First-principles data

Crystal; Space group; Case; observed; Theory; Remark; Result
KCuTe; No. 194; (112̄0)-oriented surface, thickness t = 11.0 Å; -; BLYP; -; EA 2.45 eV
KScIn₂Br₆; No. 146; neutral vacant indium site (site 1 of 2), 30-atom supercell, elemental reference states; -; DFT-r2SCAN; -; energy of formation 1.64 eV
LaAu₆Si₂; No. 123; -; -; DFT-PBEsol; -; N(E) within ~0.4 eV of EF 0.334 states/eV per atom
B₆P₂AsSb₃; No. 156; neutral vacant antimony site (site 1 of 3), 48 atoms/cell; -; DFT-r2SCAN; -; "average outward displacement of the defect's nearest neighbors 0.183 Å; max. displacement of host atoms 0.201 Å"
Mg₂Cd₂S₃Se; No. 38; -; -; DFT-PBEsol; -; "orientationally averaged electronic relative permittivity εr,∞ 5.281; n∞ (orientational average) 2.298"
CuZn₂AlS₄; No. 121; -; -; DFT-HSE06; -; "calculated widest gap in the density of states around EF 3.087 eV; calculated HOMO-LUMO gap 3.087 eV"
Mg₂Ga; No. 189; cadmium-on-magnesium substitution (next to 6 Ga and 6 Mg), substitution level 1/24; -; DFT-r2SCAN; -; "cell parameter a 5.472 Å; c 4.626 Å; avg. dopant–NN distance (12 neighbors) 3.094 Å; relative variation of the volume per atom 0.226 %"
TiGeTe₄; -; neutral tellurium-on-titanium antisite in a sheet, 36 atoms/cell; -; DFT-HSE06; doubtful; ionization energy 4.88 eV
VNi; No. 129; silver-on-nickel substitution, substitution level 1/16; -; DFT-PBEsol; -; substitutional energy 1.57 eV
TiAg₄; No. 87; (100)-oriented surface, thickness t = 12.8 Å; -; DFT-PBEsol; -; E_surf 1.80 J/m2
hexagonal MoSi₂; -; gold-on-silicon substitution, substitution level 1/18; -; PET-MAD-S 1.6 (machine-learned potential); -; substitutional energy 1.70 eV
In₃GaAl₂Sb₆; No. 3; thallium-on-indium substitution (site 1 of 2), substitution level 1/6; -; PET-OMat-S (machine-learned potential); -; substitutional energy 0.52 eV
HfTiGe; No. 129; neutral germanium-on-titanium antisite, 24-atom supercell, elemental reference states; -; DFT-HSE06; doubtful: it includes the strain energy of another functional's geometry; energy of formation 0.25 eV
Mg₂Si; No. 225; (111)-oriented surface, thickness t = 11.0 Å; bulk Mg2Si (antifluorite, Fm-3m): band gap 0.77 eV (0 K, indirect); DFT-r2SCAN; -; calculated energy gap 0.81 eV
NbPtGe; No. 11; neutral vacant niobium site (next to 5 Ge and 5 Pt), 36-atom supercell, elemental reference states; -; DFT-HSE06; doubtful: it includes the strain energy of another functional's geometry; energy of formation 1.09 eV
Cd₂SSe; No. 25; gallium-on-cadmium substitution (site 5 of 6), substitution level 1/16; -; DFT-PBEsol; -; substitutional energy 0.69 eV
SnSSe; No. 186; 2D slab, thickness of 3 layers; -; r²SCAN+D3(BJ); doubtful; ionization energy 6.67 eV
CoNiAs; No. 216; -; -; HSE03; -; calculated energy gap 0.00 eV
Sc₂HfPd₃Ge₃; No. 38; neutral germanium-on-scandium antisite, 36 atoms/cell; -; DFT-PBEsol; -; N(E) within ~0.4 eV of EF 0.509 states/eV per atom
ZnAlGaSe2S2; P222; -; -; DFT-PBEsol; -; ΔHf -0.78 eV per atom
Sc₇WSi₁₆; No. 9; large pair separation; -; BEEF-vdW; -; N(E) within ~0.4 eV of EF 0.322 states/eV per atom
La₆Co₂Pd; No. 162; -; -; DFT-PBEsol; -; "elastic stiffness c33 34.35 GPa; elastic stiffness c44 7.47 GPa; νH 0.300; aggregate compressional wave velocity VP 2.320 km/s; transverse acoustic velocity vT in polycrystalline form 1.239 km/s; θD from the mean sound velocity 132.4 K"
SbSe₂; No. 166; 2D slab, thickness of 2 layers; -; r²SCAN+D3(BJ); doubtful: the result may have an error that comes from the set-up or the analysis; work function 5.43 eV
HgZn₂Cd₂STe₄; No. 5; -; -; r²SCANh; doubtful: it includes the strain energy of another functional's geometry; energy of mixing ΔE_mix (reference states: HgZn₄STe₄ and HgCd₄STe₄, both in space group I4̄) 3.245 meV/atom